## Al4NP3 (P-43m), carbon on the phosphorus site, on 1 of 12 sublattice sites
PBE results
substitutional energy: 1.97 eV

## ordered PtS0.25Se1.75 (Pm), indium on the platinum site (site 3 of 3), on 1 of 8 sublattice sites
SevenNet-l3i5 (machine-learned potential) results
remark: doubtful: it includes the strain energy of another functional's geometry
substitutional energy: 0.07 eV

## BaO3Ta (Pm-3m), strontium on the barium site, on 1 of 8 sublattice sites
PBEsol results
remark: doubtful: it includes the strain energy of another functional's geometry
substitutional energy: 0.13 eV

## cubic perovskite O3SrTi, gallium on the titanium site, on 1 of 7 sublattice sites
r2SCAN results
substitutional energy: 6.07 eV